DFT results

compound; symmetry; method; unrelaxed bulk modulus (homogeneous strain, fixed internal coordinates) [GPa]
tantalum; P42/mnm; DFT (r2SCAN); 206